DFT results

Compound	Space group	Functional	Computed Eg [eV]	expt.
C16H28Mg3N2O24	P-1	HSE06	4.48	-
KUTiTe5	Pmma	HSE06	0.00	-
Cs2O2	Immm	HSE06	3.22	-
RbBaSb	P63/mmc	HSE06	0.87	-
TlCl	Pm-3m	HSE06	2.73	band gap = 3.2 eV (cubic)
V4IrGaC2	P-6m2	r²SCAN	0.00	-
Ca5Cu2N4	P4/ncc	r²SCAN	0.54	-
Ca4Ni3In16	P4/mmm	r²SCAN	0.00	-
Sn6SeS5	C2/m	HSE06	0.00	-
KLi2ReBr8	P-1	HSE06	0.78	-
Ra3MnNb2O9	P-3m1	HSE06	3.35	-
MnMo2Se4S2	Cc	HSE06	0.56	-
Zn2FeTaO6	P21/m	r²SCAN+U	2.72	-
Ac(OH)S	P3m1	HSE06	2.99	-
CsAgSrCl4	P21/m	r²SCAN+rVV10	3.81	-
PbMn2I6	C2/m	HSE06	3.30	-
CoNi2Pt4Cu	P4mm	HSE06	0.00	-
ScTaCo2Bi2	Pmn21	HSE06	1.06	-
CeAgCl6	C2/m	HSE06	1.41	-
Eu2TeBr2	R-3m	HSE06	2.12	-
Zn(HSeO3)2	P21/c	HSE06	5.90	-
C14H14AgClN4O6	C2/c	HSE06	3.61	-
MgSn2O5	Cmcm	HSE06	3.60	-
BaMnFeF7	C2/c	HSE06	2.80	-